Computed values

Formula & Space group & System & Functional & Remark & Valence band maximum below the vacuum level [eV] & observed \\
\hline
Sr2OS & R-3m & (11-20) surface, 3.9 Å film & GGA-PBEsol & - & 4.3 & - \\
SnGeBi4Te8 & Cm & sheet, 1 layer & HSE06@PBE & doubtful & 5.3 & - \\
ordered Ga$_{0.25}$Al$_{0.75}$N & Cm & (010) surface plane, t$_{film}$ = 6.3 Å & HSE06@PBE & - & 6.8 & - \\
Sb2 Se2 Te1 & R3m & two-dimensional (2D) nanosheet, 2 monolayers & r²SCAN+D3(BJ) & doubtful & 4.6 & - \\
MgCdZn3Se5 & Imm2 & (100) surface, 4.1 Å film & BLYP & - & 5.4 & - \\
MgZnO2 & R-3m & (11-20) surface, 9.0 Å film & GGA-PBEsol & - & 4.9 & - \\
lanthanum yttriate & P3m1 & (11$\bar{2}$0) surface plane, t$_{film}$ = 7.6 Å & r²SCAN & - & 4.3 & - \\
Pb3 S1 Te2 & P$\bar{3}$m1 & (10$\bar{1}$0) surface plane, t$_{film}$ = 15.6 Å & GGA-PBE & - & 4.5 & - \\
silicon(IV) oxide & I4$_1$/amd & (100) surface plane, t$_{film}$ = 7.1 Å & PBE0@PBE & - & 9.0 & SiO2 (amorphous): ionisation energy 9.4 eV \\
CsCl-type CsI & Pm-3m & (110) surface, 15.9 Å film & RPBE+D3(BJ) & - & 4.9 & CsI (Pm-3m): ionisation energy 6.45 eV (photoelectric threshold) \\
Mg1 O2 Sn1 & P2$_1$/m & (010) surface plane, t$_{film}$ = 3.5 Å & GGA-PBEsol & - & 4.8 & - \\
Al3 As4 Ga2 Sb1 & R3m & (11$\bar{2}$0) surface plane, t$_{film}$ = 8.2 Å & GGA-PBEsol & - & 5.1 & - \\